* cubic cadmium telluride, cadmium divacancy (V$_{\mathrm{Cd}}$–V$_{\mathrm{Cd}}$), charge state -2: r2SCAN meta-GGA Bader charge of Te (one atom 4.6 Å from the defect's centre) -0.54 e, Bader charge of Te (one atom 4.9 Å from the defect's centre) -0.61 e, Bader charge of Cd (mean over 2 atoms 5.0 Å from the defect's centre) 0.58 e, Bader charge of Cd (mean over 2 atoms 5.9 Å from the defect's centre) 0.58 e, Bader charge of Cd (mean over 2 atoms 6.0 Å from the defect's centre) 0.58 e, Bader charge of Cd (one atom 6.8 Å from the defect's centre) 0.58 e